Simulation summary

With GGA-PBEsol, we obtain for CdGeO8Zn5 (Immm, No. 71) (remark: doubtful) a hole mass (harmonic mean over directions) of 0.771 m_e.